Compound  System  Theory  Remark  C_Q(⁶⁷Zn) [MHz]  Quadrupolar asymmetry parameter η_Q
a-InGaZnO₄ model prepared by cooling at 270 K/ps  Zn atom (neighbours O at 1.92, 1.94 and 2.00 Å; H at 1.62 Å; nearest metal Ga at 2.98 Å; 1.62 Å from the defect) at interstitial H (charge -1; as H on metal; nearest metals Zn at 1.6 Å, In at 1.8 Å, Ga at 2.5 Å, Zn at 3.0 Å and In at 3.2 Å)  LAK on r2SCAN geometries  such values missed their lab check; a learned potential made the glass; usually not the lowest form at this charge  11.0  0.61